We ran GGA-PBEsol on tetragonal Ge2Ru5Si3 (P4/mmm) and found that its lowest optical phonon at the zone centre (negative if imaginary) is 65.55 cm⁻¹, its resistivity from phonons at 300 K (in the basal plane) is 4.890 μΩ cm, its resistivity from phonons at 300 K (along c) is 5.922 μΩ cm, its electron-phonon coupling constant λ is 0.170 and its electrons' mean free path at 300 K is 33.12 nm.